α-cristobalite SiO2(101) with 4.9 single silanols per nm², band of the symmetric Si-C stretch of CH3 bonded to Si (mixed with the symmetric Si-O stretch of O bonded to two Si; one mode per cell) at the reacting site before the step O-SiMe3* + GaMe3 → O-GaMe2* + SiMe4 (earlier: SiMe3(NMe2) binds at O-H and loses NMe2 as HNMe2), 1.6 nm² cell by DFT-PBEsol (remark: not checked against measurements; less sure, as it couples to atoms that were held; rough, from few k-points) => infrared band strength per cell, summed over the two in-plane axes 1.1 km/mol